[r2SCAN meta-GGA] rhodium diantimonide [Pnnm, #58]: calculated energy band gap = 0.00 eV
[HSE06 hybrid DFT] Rb2ZnTiS4 [Fddd, #70]: calculated energy band gap = 3.46 eV